| formula | case | functional | remark | result |
|---|---|---|---|---|
| Mg substitution for Ti at the (131) TB of C54 TiSi2 | 0.73 nm² of boundary area per solute atom, cell axes in order of increasing length a, b, c | GGA-PBEsol | not checked against measurements | ΔE_seg for the lowest-energy segregation site, bulk TiSi2 substitutional reference (negative = attractive) -0.49 eV |
| Ru substituting for Ti at the coincidence interface of C54 TiSi2(001) with Ta-terminated WC-type TaN(0001) | substituting on the most open Ti site, one solute atom per 1.38 nm², matched at 7:19 surface cells, rotated by 4.2°, TaN strained by -1.2% and -1.8%, with a the shortest axis and c the longest | r²SCAN | not checked against measurements; an idealized interface, with no sites tried inside the TaN; the host has moments that may be an artifact | segregation energy from substitutional solution in the TiSi2 bulk (negative when the solute is bound) -0.65 eV |
| Mn substituting for Si at the coincidence interface of C54 TiSi2(001) with Ti-terminated TiN(111) | substituting on the most compressed Si site, one solute atom per 1.38 nm², matched at 7:19 surface cells, rotated by 4.2°, TiN strained by -3.1% and -3.6%, with a the shortest axis and c the longest | r²SCAN | not checked against measurements; an idealized interface, with no sites tried inside the TiN; may depend strongly on the coverage; the host has moments that may be an artifact; the interface was relaxed in a higher electronic state | segregation energy from substitutional solution in the TiSi2 bulk (negative when the solute is bound) -0.19 eV |
| Co in place of Si at the coincidence-lattice heterointerface of C54 TiSi2(001) and a graphene bilayer | 1 solute/0.59 nm², 1:4 surface cells, twisted by 0.1°, graphene strained by -2.8% and -3.4% in plane, shortest axis a and longest c | r2SCAN+rVV10 | not checked against measurements; an idealized interface, with no sites tried inside the graphene | ΔE_seg for the lowest-energy segregation site, bulk TiSi2 substitutional reference (negative = attractive) -2.17 eV |